Calculated properties

compound & symmetry & case & theory & remark & result \\
\hline
Ti2TaMoSi4 & Pmm2 & neutral Mo vacancy, 32-atom cell, from the pure elements & HSE & doubtful: it includes the strain energy of another functional's geometry & formation energy E_f 2.2 eV \\
monoclinic Zr6B2CS3 & C2/m, no. 12 & - & PET-OMat-S (machine-learned potential) & - & E_form -1.2 eV/atom \\
TaCu3Zn2 & P4/mmm & neutral Zn-on-Cu antisite (13-fold site), 24-atom cell, from the pure elements & r2SCAN+SOC & doubtful & formation energy E_f 0.0 eV \\
cubic HfTiRu6C & F-43m, no. 216 & - & GGA-PBEsol & - & E_form -0.3 eV/atom \\